orthorhombic IrPdSi$_2$ (Pmm2) by DFT (PBE) -> v$_t$ (polycrystal) 2.725 km s⁻¹, Debye temperature from elastic constants 376.2 K